crystal	case	method	remark	coating thickness t (highest atom of the surface before coating to highest atom of the monolayer, H ignored) [Å]
bare (001)-oriented monoclinic HfO$_{2}$ surface	ordered monolayer of the thiol C6H6S (R-SH → RS* + H*, R = phenyl, H* on a surface anion), 3.79 × 10¹⁴ molecules/cm², 2 per cell	rev-vdW-DF2	this kind of calculation missed its lab check	4.6
hydroxylated (0001) surface of α-Al$_{2}$O$_{3}$ with a bridging OH coverage of 15.3 per nm²	ordered monolayer of the silanetriol C10H7F17O3Si (O-H* + R-Si(OH)3 → O-Si(OH)2R* + H2O, R = 1H,1H,2H,2H-perfluorodecyl), 2.56 × 10¹⁴ molecules/cm², 1 per cell	rev-vdW-DF2	this kind of calculation missed its lab check; the silanes aren't cross-linked	11.0